{"formula": "alpha-Sr2CrO4", "case": "collinear up-up-down state", "xc": "DFT-HSE06", "largest spin moment on one atom [μB]": 1.639}
{"formula": "Pb7SSe4Te2", "sg": "R-3m", "case": "uniaxial strain ∥ [11-20]: +1.6%", "xc": "DFT-PBEsol", "volume [Å³/atom]": 29.5}
{"formula": "Fe6InSi", "sg": "R-3m", "xc": "DFT-PBEsol", "volume [Å³/atom]": 11.8}
{"formula": "Sr3HfSnO7", "sg": "I4mm", "xc": "MACE-MPA-0 (machine-learned potential)", "volume [Å³/atom]": 14.8}